According to DFT (r2SCAN), F at a vacancy trap on the Zr sublattice of ZrSi₂ (Cmcm) (F with 1 Si in its coordination shell, host Si pushed out of the lattice sites) has a shortest F-Si distance of 1.68 Å, a distance of F from the nearest ideal Zr site (a vacated one) of 0.10 Å and a distance of F from the nearest vacated Si site of 2.7 Å.